a-SiCN:H (39 at.% H, Si36N22C28H54), reaction Si-C + H2 → Si-H + H-C of one molecule with one Si-C bond, attack on one representative Si center with 1 H, 1 N and 2 C neighbors, breaking its 1.85 Å bond to C with 1 H and 3 Si neighbors at 106°, 110° and 116° to that bond | rev-vdW-DF2 on r2SCAN+rVV10 geometries (remark: barely checked against measurements; the glass is a bond-switching model; other bonds change too; probably about 0.2 eV too low, to judge by coupled cluster on molecules) | transition-state energy relative to the gas-phase molecule and pristine glass: 3.10 eV | activation energy relative to the molecule's lowest-energy state next to the bond: 3.20 eV
clean tungsten (110) surface, reaction Hf(NMe2)4 → Hf(NMe2)3* + NMe2* (Hf(NMe2)4 = tetrakis(dimethylamido)hafnium) at a full inhibitor layer of trimethoxy(propyl)silane (bound by Si(nPr)(OMe)3 → SiC5H13O2* + CH2O* + ½ H2; 2.0 per nm²), in-plane cell area 1.48 nm² | optB88-vdW//r2SCAN+rVV10 (remark: not checked against measurements; the inhibitors move aside, over an unknown barrier) | transition-state energy relative to the separated reactants: 0.72 eV | activation energy from the adsorbed state: 1.81 eV | ΔETS = ETS(with inhibitor) − ETS(without inhibitor), best site on each surface: 3.68 eV | ΔE_rxn (separated reactants → adsorbed products): -0.20 eV
TiN(100) (clean surface), reaction Ru(PhEt)(Et-chd) → Ru(PhEt)* + Et-chd* (Ru(PhEt)(Et-chd) = (1-ethyl-1,4-cyclohexadiene)(ethylbenzene)ruthenium) at a full inhibitor layer of acetic acid (bound by AcOH → C2H3O2* + ½ H2; 5.6 per nm²), in-plane cell area 1.78 nm² | r2SCAN+rVV10 (remark: not checked against measurements; a structure isn't fully relaxed; from a constrained structure, not a true saddle) | transition-state energy relative to the separated reactants: 4.31 eV | ΔETS = ETS(with inhibitor) − ETS(without inhibitor), best site on each surface: 4.20 eV
amorphous Al2O3 surface with an OH density of 7.2 nm⁻², reaction Mo(CO)6 → Mo(CO)5* + CO at a full inhibitor layer of hexanethiol (bound by HexSH + OH* → C6H13S* + H2O; 4.5 per nm²), less one molecule per cell,, in-plane cell area 1.11 nm² | rev-vdW-DF2//r2SCAN+rVV10 (remark: not checked against measurements; from a constrained structure, not a true saddle; one patch of a glass that a learned potential made; the slab has a lower form) | transition-state energy relative to the separated reactants: 2.32 eV | activation energy from the adsorbed state: 2.79 eV
clean copper (111) surface, reaction Ru(EtCp)2 → C14H17Ru* + H* (by C-H scission; Ru(EtCp)2 = bis(ethylcyclopentadienyl)ruthenium) at a full inhibitor layer of 2,2,6,6-tetramethyl-3,5-heptanedione (enol) (bound by Hthd → C11H19O2* + ½ H2; 1.3 per nm²), in-plane cell area 1.48 nm² | r2SCAN+rVV10 (remark: not checked against measurements; the inhibitors move aside, over an unknown barrier) | transition-state energy relative to the separated reactants: 0.72 eV | activation energy from the adsorbed state: 1.48 eV | ΔETS = ETS(with inhibitor) − ETS(without inhibitor), best site on each surface: 0.76 eV | ΔE_rxn (separated reactants → adsorbed products): -0.14 eV
amorphous SiO2 surface with an OH density of 4.1 nm⁻², reaction O-H* + HfCp(NMe2)3 → O-Hf(C5H5)(NMe2)2* + HNMe2 (HfCp(NMe2)3 = (cyclopentadienyl)tris(dimethylamido)hafnium) at a full inhibitor layer of 1,2,4-triazole (bound by triazole + OH* → C2H2N3* + H2O; 3.4 per nm²), less one molecule per cell,, in-plane cell area 1.45 nm² | HSE06-D3(BJ)//r2SCAN+rVV10 (remark: not checked against measurements; from a constrained structure, not a true saddle; one patch of a glass that a learned potential made; the slab has a lower form) | transition-state energy relative to the separated reactants: -0.47 eV | activation energy from the adsorbed state: 0.51 eV | ΔETS = ETS(with inhibitor) − ETS(without inhibitor), best site on each surface: 1.20 eV
NH2/NH-terminated amorphous Si3N4 (4.3 NH2/nm², 4.3 NH/nm²), reaction N-H* + Ru(EtCp)(dmpd) → N-Ru(dmpd)* + EtCpH (Ru(EtCp)(dmpd) = (2,4-dimethylpentadienyl)(ethylcyclopentadienyl)ruthenium) at a full inhibitor layer of butanal (bound by butanal → C4H8O*; 0.9 per nm²), in-plane cell area 1.16 nm² | rev-vdW-DF2//r2SCAN+rVV10 (remark: not checked against measurements; its edge-sharing tetrahedra may be unusually reactive; one patch of a glass that a learned potential made; the slab has a lower form) | transition-state energy relative to the separated reactants: 1.16 eV | ΔETS = ETS(with inhibitor) − ETS(without inhibitor), best site on each surface: -0.01 eV | ΔE_rxn (separated reactants → adsorbed products): 0.51 eV | reaction energy between isolated reactants and isolated products: 1.88 eV
bare Ru(0001), reaction MoO2Cl2 → MoO2Cl* + Cl* at a full inhibitor layer of butylphosphonic acid (bound by BuPO3H2 → PC4H10O3* + ½ H2; 5.7 per nm²), less one molecule per cell,, 1.57 nm² cell | rev-vdW-DF2//r2SCAN+rVV10 (remark: not checked against measurements; from a constrained structure, not a true saddle; the reference layer relaxed to a lower form) | transition-state energy relative to the separated reactants: -1.80 eV | activation energy from the adsorbed state: 0.14 eV